Calculated properties

formula; symmetry; case; functional; remark; result
an extra Ga atom in amorphous Si3N4; -; mean over cells' lowest sites; DD-PBE0 on r²SCAN geometries; "not checked against measurements; a learned potential made the glass; the guest binds to a flaw of the glass in some cells"; transition level above valence band (+3/+1) 1.70 eV
Mg on W's site in free-standing monolayer 2H-WSe2; -; -; HSE06; "a charge is only barely stable; such values missed their lab check"; "transition level above valence band (-1/-2) 2.04 eV; transition level below conduction band (-1/-2) 0.04 eV; transition level relative to the vacuum level (-1/-2) -3.43 eV"
monoclinic hafnium oxide; -; gold in an interstitial position, net spin 1 μB at charge 0 and 0 μB at charge -1; HSE06; one charge is never the lowest (negative U); "transition level above valence band (0/-1) 3.58 eV; transition level below conduction band (0/-1) 2.14 eV"
monoclinic gallium oxide; -; fluorine in an interstitial position; r²SCAN with HSE06 band edges; "a lower state may be missing; the guest may have taken a host atom's site; the host's gap may be too narrow; the carriers probably lie mostly on the host's atoms"; "transition level above valence band (+2/+1) 0.98 eV; transition level below conduction band (+2/+1) 3.22 eV; transition level above valence band (+1/-1) 1.81 eV; transition level below conduction band (+1/-1) 2.39 eV"
hexagonal La2O3; P-3m1; vacancy of La, net spin 1 μB at charge -2 and 0 μB at charge -3; DD-r²SCAN; one charge is never the lowest (negative U); "transition level above valence band (-2/-3) 1.45 eV; transition level below conduction band (-2/-3) 4.58 eV"
substitutional N on the O site in amorphous Ga-Zn-O (Ga:Zn = 2:1); -; at an O site originally bonded to Ga at 1.84 Å, Ga at 1.86 Å, Ga at 1.87 Å; HSE06; "a learned potential made the glass; not checked against measurements, and a related check on crystals missed; one site in one model"; transition level above valence band (+1/-1) 1.71 eV
N on O's site in amorphous In-Ga-Zn oxide (In:Ga:Zn = 3:1:1); -; at an O site originally bonded to In at 2.10 Å, In at 2.18 Å, In at 2.23 Å, In at 2.40 Å; r2SCAN; "a learned potential made the glass; not checked against measurements, and a related check on crystals missed; one site in one model"; transition level above valence band (+1/-1) 0.32 eV
Si2N2O; Cmc21; interstitial H, net spin 1 μB at charge 0 and 0 μB at charge -1; HSE06; one charge is never the lowest (negative U); "transition level above valence band (0/-1) 3.21 eV; transition level below conduction band (0/-1) 3.39 eV"